| crystal | space group | case | functional | remark | result |
|---|---|---|---|---|---|
| gas-phase reaction WBr3 → WBr2 + Br | - | - | PBE0-D3(BJ) | not checked against measurements; a ground state's spin is unsure | reaction enthalpy at 298 K 363.6 kJ/mol; reaction entropy at 298 K and 1 bar 138 J/(mol K) |
| pristine (-111) facet of m-HfO2 | - | C atom (in C4F5; bonded to 2 C and F) of reacted hexafluorobutadiene (split into C4F5 (on Hf and O) and F (on Hf)), θ = 0.76 nm⁻² | PBEsol ΔSCF on r2SCAN+rVV10 geometries | its lab check passed, but had no case like this; other products may be lower; less sure, as electrons probably drifted into a level that the hole pulls down | core-level C 1s binding energy (from the vacuum level of the adsorbate-free surface, calibrated to one measured line) 293.23 eV |
| α-aluminum(III) oxide | No. 167 | hafnium dopant on an aluminum site (Hf_Al), N↑ − N↓ equivalent to 0 μB at q = -1 and 1 μB at q = -2 | HISS | such values missed their lab check | relaxation energy (charge -1, from the geometry of charge -2) 1.50 eV; Huang Rhys factor (charge -1, from the geometry of charge -2) 29; effective phonon energy (charge -1, along the -1/-2 configuration coordinate) 44 meV; relaxation energy (charge -2, from the geometry of charge -1) 1.15 eV; Huang Rhys factor (charge -2, from the geometry of charge -1) 23; effective phonon energy (charge -2, along the -1/-2 configuration coordinate) 38 meV |
| the gas-phase ion-pair formation e⁻ + La(SiH3)Cl2 → La(SiH3)Cl⁺ + Cl⁻ + e⁻ | - | - | B2GP-PLYP-D3(BJ)//ωB97X-D3(BJ) | not checked against measurements | thermochemical threshold energy at 0 K 7.48 eV |
| amorphous In-Ga-Zn-O (In:Ga:Zn = 3:1:1) | - | O atom (bonded to 1 In, 1 Ga and 2 Zn; 3.30 Å from the defect) at interstitial H (charge +1; as a hydroxyl; nearest metals In at 2.6 Å, Zn at 2.7 Å, In at 2.7 Å, Ga at 2.7 Å and In at 2.8 Å) | r²SCAN | not checked against measurements; a learned potential made the glass; without the cell's charged background, about 0.2 eV higher per unit of positive charge; with the core hole its sign may differ | initial-state O 1s binding-energy shift (relative to its element's mean in the defect-free film) 0.81 eV; initial-state O 1s binding-energy shift (relative to the same atom without the defect) -0.01 eV |
| gaseous TiCl3(NH3) | - | name: amminetrichlorotitanium | B2GP-PLYP-D3(BJ)//ωB97X-D3(BJ) | not checked against measurements | vertical ionization energy 7.52 eV; adiabatic ionization energy 7.18 eV; vertical electron affinity 0.78 eV; adiabatic electron affinity 1.39 eV; anion vertical detachment energy 1.94 eV |
| gas-phase dissociative ionization e⁻ + SiMe(NH2) → Si(NH2)⁺ + CH3 + 2 e⁻ | - | - | PBE0-D3(BJ)//ωB97X-D3(BJ) | not checked against measurements | thermochemical threshold energy at 0 K 9.98 eV |
| I atom loss from gaseous BBrI2 to form BBrI | - | - | r2SCAN-D4//ωB97X-D3(BJ) | not checked against measurements | bond dissociation energy at 0 K 3.22 eV |